Q: What does PET-OMAD-S (machine-learned potential) give for In4AlP2As3 in Cm?
A: The Voigt–Reuss–Hill shear modulus is 28.87 GPa, the Young's modulus (Voigt–Reuss–Hill average) is 74.74 GPa, the Poisson's ratio (Voigt–Reuss–Hill average) is 0.294, the Vickers hardness predicted by an empirical model is 4.359 GPa, the longitudinal wave velocity of the polycrystalline aggregate is 4.473 km s⁻¹ and the transverse elastic wave velocity in the polycrystal is 2.414 km s⁻¹.

Q: What does r²SCAN give for Co substituting for Fe in VFeIrPt in Pmmm (1 in 8) (remark: doubtful)?
A: The density of states N(E) averaged over approximately E_F ± 0.4 eV is 0.566 states/eV per atom, the spin polarization near E_F is -65.78 %, the net spin magnetization integrated over the cell is 12.78 Bohr magnetons and the maximum atom-resolved spin moment is 3.108 Bohr magnetons.